Computed values

## AsCuIn2S2 (space group I-4m2)
r2SCAN meta-GGA results
volume: 23.6 Å³/atom

## MnScF6 (space group C2/c)
r2SCAN+U results
calculated band gap: 0.54 eV

## Fe6La12Sb (space group Im-3)
r2SCAN meta-GGA results
energy of formation: 0.01 eV/atom

## MnScSi2 (space group Pmmn)
r2SCAN meta-GGA results
bulk modulus: 108 GPa

## NbO4Tc (space group I4_1md)
r2SCAN meta-GGA results
energy of formation: -2.31 eV/atom

## Al6Ge (space group Amm2)
r2SCAN meta-GGA results
cohesive energy: 3.61 eV/atom
states at Fermi level: 0.342 per eV per atom

## IrSbP (space group Pbca)
r2SCAN meta-GGA results
net moment: 0.00 μB/atom

## Ga2S4Zn (space group Fd-3m)
GGA-PBEsol results
calculated band gap: 1.29 eV

## Cu3O4Si (space group I-42m)
r2SCAN+U results
remark: not an altermagnet
spin polarisation of a current along its best direction: 0.00 %
largest altermagnetic splitting: 0.00 eV
mean altermagnetic splitting: 0.000 eV

## InTiIrO5 (space group P212121)
r2SCAN+U results
density: 8.37 g/cm³
energy above competing phases: 112 meV/atom

## Al5CaP3 (space group P2_1/m)
r2SCAN meta-GGA results
density: 2.42 g/cm³
energy above competing phases: 71 meV/atom
cohesive energy: 3.96 eV/atom
states at Fermi level: 0.16 per eV per atom

## CGa (space group P-1)
r2SCAN+rVV10 results
volume: 14.2 Å³/atom

## Cs6LiSn7Tl5 (space group Cm)
HSE06 hybrid DFT results
calculated least direct gap: 1.32 eV
calculated band gap with spin-orbit coupling: 1.11 eV

## SrTaCu2As3 (space group P-4m2)
r2SCAN meta-GGA results
energy of formation: -0.37 eV/atom

## Mn3Zn (space group P4/mmm)
r2SCAN meta-GGA results
net moment: 0.97 μB/atom

## AsKSr (space group P4/nmm)
r2SCAN meta-GGA results
volume: 38.1 Å³/atom